{"compound": "Ru6Al5P", "space_group": "No. 71", "method": "r2SCAN", "DOS near EF (about ±0.4 eV) [states/eV per atom]": 0.546}
{"compound": "(010)-oriented Ba2CN2I2 surface", "space_group": "No. 12", "system": "d_slab = 7.1 Å", "method": "PBEsol", "CBM depth below vacuum [eV]": 1.74}
{"compound": "ScPt2In", "space_group": "No. 123", "method": "r2SCAN", "unit-cell edge length a [angstrom]": 3.456, "unit-cell parameter c [angstrom]": 5.911, "ρ [g/cm3]": 12.94, "average nearest-neighbor distance ⟨dNN⟩ [angstrom]": 2.853, "minimum distance between any two atoms [angstrom]": 2.850}
{"compound": "SnHf2MoS8", "space_group": "No. 12", "system": "neutral S-site vacancy (V_S) (next to 2 Hf and 1 Mo), pure-element reservoirs, 24-atom supercell", "method": "HSE06", "remark": "doubtful: it includes the strain energy of another functional's geometry", "formation enthalpy [eV]": 1.55}
{"compound": "Ta2Al3", "system": "(100) surface slab, approximately 9 Å thick, with Cu on the outermost Al sites", "method": "HSE06", "calculated band gap [eV]": 0.00}
{"compound": "Al2Se2S3", "space_group": "No. 12", "method": "PBEsol+D3", "electron effective mass [m₀]": 0.27}
{"compound": "(100)-oriented Rb4IrO4 surface", "space_group": "No. 87", "system": "d_slab = 12.2 Å", "method": "LDA", "remark": "not the ground state", "net magnetization [Bohr magnetons per atom]": 0.33}
{"compound": "MgYAuCu", "space_group": "No. 216", "system": "Ag incorporated on the Au sublattice (Ag_Au), 1 of 8 replaced", "method": "PBEsol", "substitution energy [eV]": 0.99}
{"compound": "chalcopyrite CdGeP2", "system": "Se incorporated on the Ge sublattice (Se_Ge), 1 of 8 replaced", "method": "r2SCAN", "unit-cell edge length a [angstrom]": 5.778, "unit-cell parameter c [angstrom]": 10.96, "average distance from the dopant site to its 4 nearest neighbors [angstrom]": 2.523, "atomic volume change ΔΩ/Ω0 [%]": 1.764}
{"compound": "Cd2ZnS3", "space_group": "No. 8", "system": "neutral Zn-site vacancy (V_Zn) (site 2 of 2), pure-element reservoirs, 36-atom supercell", "method": "BEEF-vdW", "formation enthalpy [eV]": 4.09}
{"compound": "(101)-oriented AgPbSeF surface", "space_group": "No. 129", "system": "d_slab = 11.2 Å", "method": "LDA", "IP [eV]": 5.32}
{"compound": "SrTi3O7", "space_group": "P21/m", "method": "MGGAC", "harmonic average of the effective mass of holes over crystal directions [m₀]": 2.387}